Calculated properties

With revPBE, we obtain for a neutral In-on-Al antisite (next to 4 As) in In4Al2As5Sb in Cm (36-atom cell, from the pure elements) (remark: doubtful: it includes the strain energy of another functional's geometry) an E$_{form}$ of 0.72 eV.